DFT results

At the DFT-r2SCAN level, platinum in an interstitial position in CaF₂ in Fm-3m (remark: this charge state isn't settled) shows a shortest Pt–F separation, defect charge +2 of 2.22 Å.